With rev-vdW-DF2, we obtain for I6PbSnSr in No. 160 a formation energy of -0.93 eV/atom.

With HSE06, we obtain for Ag2BaSiTe4 in No. 23 a calculated least direct gap of 0.71 eV.

With r2SCAN, we obtain for BaBiIn2Pb in No. 119 a highest vibration at Γ, without the longitudinal shift of 159 cm⁻¹, a lowest optical vibration of 32 cm⁻¹ and a frequency of Ba in step with its own copies of 45 cm⁻¹.

With r2SCAN, we obtain for HgPd2Se3 in P-3m1 a formation energy of -0.37 eV/atom.

Calculations on BaP2Pb2 in No. 164 with r2SCAN+rVV10 yield a net magnetic moment of 0.00 μB/atom.

With r2SCAN+rVV10, we obtain for F2IRb in No. 205 a density of 4.21 g/cm³, an energy above competing phases of 76 meV/atom and a cohesive energy of 2.99 eV/atom.

With G₀W₀@r2SCAN (without spin-orbit coupling, for such light atoms), we obtain for K2PtCl6-type H6K2Si a calculated least direct gap by G0W0 with spin-orbit coupling of 5.28 eV and a calculated excess of the least direct gap over the band gap by G0W0 with spin-orbit coupling of 0.46 eV.

With r2SCAN+rVV10, we obtain for Na2O7Si3 in No. 14 a formation energy of -2.81 eV/atom.